Computed values

Y4AgAl3, thin (110)-oriented layer, approximately 10 Å thick, with Ga on the outermost Al sites / DFT-HSE06 / calculated band gap E_g: 0.00 eV
YRu4Sn6 (I-42m), (001) surface, 14.7 Å film / DFT-r2SCAN / ⟨d_NN⟩: 2.669 Å / distance between the top and bottom atomic planes of the slab: 13.81 Å / minimum distance between any two atoms: 2.568 Å
Ti2Ta2Ge3Si5 (C2, #5), neutral vacant Si site (next to 1 Ge, 4 Si, 3 Ta and 2 Ti), 24 atoms/cell / DFT-r2SCAN / average outward movement of the atoms coordinating the defect site: -0.013 Å / largest displacement magnitude among host-lattice atoms: 0.157 Å
distorted perovskite SrHfS3(100) surface, film 3.5 angstroms in thickness / DFT-PBEsol / E_vac − E_VBM: 5.16 eV
UPdGa (P31m) / DFT-HSE06 / DOS within ~0.4 eV of E_F: 0.421 states/eV per atom / near-E_F spin polarization: 4.37 % / highest spin magnetic moment among all atomic sites: 2.084 Bohr magnetons
InGa2P3 (Pmn2_1, #31), substitutional C impurity at the P site (next to 1 Ga and 3 In), 1 of 12 replaced / DFT-HSE06 (remark: doubtful: it includes the strain energy of another functional's geometry) / substitution energy: 3.37 eV
YNiZn4 (P-6m2, #187) / r²SCAN+rVV10 / formation enthalpy: -0.38 eV/atom
Mg2Ni3As (P6_3/mmc, #194), substitutional Ag impurity at the Mg site, 1 of 12 replaced / DFT-r2SCAN / DOS within ~0.4 eV of E_F: 0.500 states/eV per atom
CrFeSb4 (P2/m), (110) surface, 11.1 Å film / DFT-HSE06 / magnetic moment: 1.00 Bohr magnetons per atom
Cu2SiSe4 (I-42m, #121) / vdW-DF3-opt1 (remark: doubtful: it includes the strain energy of another functional's geometry) / formation enthalpy: -0.20 eV/atom
VTiSi4 (F222), (110) surface, 6.0 Å film / rMS-RPBEl (remark: doubtful: it includes the strain energy of another functional's geometry) / surface energy γ: 2.37 J m⁻²
pseudobrookite-type Al2TiO5, substitutional Ni impurity at the Al site, Ni doping level: 25% / DFT-HSE06 / calculated maximum gap around the Fermi energy: 1.969 eV / calculated HOMO-LUMO energy gap ΔE_HL: 1.969 eV / total magnetic moment per cell: 1 Bohr magnetons / highest spin magnetic moment among all atomic sites: 0.896 Bohr magnetons